GGA-PBEsol gives fluorite-type stannic oxide a formation energy of -1.54 eV/atom. Experiment gives SnO2 (cassiterite, P42/mnm) a formation enthalpy of -581 kJ/mol (298 K).
SevenNet-0 (machine-learned potential) gives GeSiCSn (space group R3m, No. 160) (remark: doubtful: it includes the strain energy of another functional's geometry) a formation energy of 0.25 eV/atom.
r2SCAN meta-GGA predicts that Zr3O (space group P6322) (remark: doubtful: it includes the strain energy of another functional's geometry) has a formation energy of -1.55 eV/atom.
GGA-PBE gives Pb₂GeSi (space group C2/m, No. 12) a formation energy of 0.29 eV/atom.
PET-MAD-S 1.6 (machine-learned potential) predicts that Ge₃Si₃P₈ (space group C2, No. 5) has a formation energy of 0.11 eV/atom.
DFT-LDA gives AuInSn2 (space group P-6m2) a formation energy of -0.03 eV/atom.
rev-vdW-DF2 gives tungsten molybdenum telluride (WMoTe₄) (space group P6̄m2, No. 187) a formation energy of -0.15 eV/atom.
LAK predicts that GaInB₂As₄ (space group P4/mmm, No. 123) (remark: doubtful: it includes the strain energy of another functional's geometry) has a formation energy of 0.94 eV/atom.